DFT results

formula; functional; remark; result
CuAu(101) on Mo-ended Mo2B(001) (CuAl2 structure); r2SCAN+rVV10; -; "work of separation 3.88 J/m2; adhesion work (no more than twice the surface energy of the metal) 2.81 J/m2; equilibrium wetting angle θeq 0 deg; interface distance d_int 2.22 Å"
Mo2N(101) [I41/amd] on top of GaSe(0001) [P63/mmc]; r2SCAN+rVV10; this method failed a lab check: work of separation; work of separation 1.42 J/m2
ScBO3(10-14) [R-3c] on top of ScAlO3(100) [Pnma]; r2SCAN+rVV10; -; "work of separation 1.92 J/m2; shortest interatomic distance across the interface 2.03 Å; interface dipole 0.25 eV"
MoO2(100) [P42/mnm] on top of W5Si3(101) [I4/mcm]; r2SCAN+rVV10; -; "work of separation 2.66 J/m2; shortest interatomic distance across the interface 1.76 Å; work function difference (MoO2 minus W5Si3) 1.46 eV"
P4/mmm Ba2Nb5O9(001) on Pmc21 ScAlN2(110) [wurtzite (10-10)]; r2SCAN+rVV10; this method failed a lab check: work of separation; work of separation 1.59 J/m2
Tl(0001) on TiSi2(001) (C49 structure); r2SCAN+rVV10; -; "work of separation 1.18 J/m2; adhesion work (no more than twice the surface energy of the metal) 0.94 J/m2; equilibrium wetting angle θeq 0 deg; interface distance d_int 2.51 Å"
Fd-3m Gd2Ti2O7(100) on P63mc CdSe(11-20); r2SCAN+rVV10; -; "work of separation 0.64 J/m2; shortest interatomic distance across the interface 2.22 Å; interface dipole -0.40 eV"
ZrPtGe(001) [Pnma] on top of SrZrO3(100) [Pm-3m]; r2SCAN+rVV10; this method failed a lab check: work of separation; work of separation 1.50 J/m2
Ta(110) [Im-3m] on top of GeS(100) [Pnma]; r2SCAN+rVV10; this method failed a lab check: work of separation; work of separation 3.23 J/m2
W(110) on ZrO2(−111) (baddeleyite structure); r2SCAN+rVV10; this method failed a lab check: a work of adhesion's change between two substrates; "work of separation 1.82 J/m2; adhesion work (no more than twice the surface energy of the metal) 1.82 J/m2; equilibrium wetting angle θeq 122 deg"
CoSi2(110) [Fm-3m] on top of Al4CO4(110) [Cmc21]; r2SCAN+rVV10; this method failed a lab check: work of separation; work of separation 0.98 J/m2
Li(110) on a B-terminated TiB2(0001) (aluminium diboride type) substrate; r2SCAN+rVV10; -; "work of separation 4.48 J/m2; adhesion work (no more than twice the surface energy of the metal) 1.10 J/m2; equilibrium wetting angle θeq 0 deg; interface distance d_int 1.48 Å"